crystal  case  method  remark  segregation energy from its most stable site in bulk Mo (negative if bound) (mean per solute atom) [eV]
N-doped bcc Mo Σ75 (3 $\bar{4}$ 0)/(2 $\bar{1}$1 10) 52.2° asymmetric GB  lowest configuration found in the search, areal density 1.34 solute atoms/nm²  DFT-PBEsol  not checked against measurements  -2.11